{"formula": "BaPdPt₂", "sg": "R3̄m, #166", "xc": "r²SCAN", "⟨q_Bader⟩(Ba) [e]": 1.27, "⟨q_Bader⟩(Pd) [e]": -0.18, "⟨q_Bader⟩(Pt) [e]": -0.55}
{"formula": "C₆H₄KN₃O₃S", "sg": "P2₁2₁2₁, #19", "xc": "r2SCAN+rVV10", "dNN(C–H) [angstrom]": 1.08, "shortest N–N distance [angstrom]": 1.13, "shortest C–C distance [angstrom]": 1.39, "dNN(O–S) [angstrom]": 1.46, "dNN(K–O) [angstrom]": 2.63}